According to RPBE//rev-vdW-DF2, the elementary step CCHCH<sub>2</sub>CCCH<sub>2</sub>CHC* + O* → CCHCH<sub>2</sub>CCCHCHC* + OH* on Rh(211) has an activation energy E<sub>a</sub> (reference: reactants adsorbed separately) of 1.03 eV. At the optB88-vdW//rev-vdW-DF2 level, the reaction MoH((CH3)3CN)2Cl* + H* → Mo((CH3)3CN)2Cl* + H2* on Mo(110) (remark: the same calculation in rev-vdW-DF2 missed its lab check; a ligand is bound by another atom than usual; probably too high; only an estimate, as no saddle converged; further bonds break past the saddle) shows an activation energy E<sub>a</sub> (reference: reactants adsorbed separately) of 1.55 eV.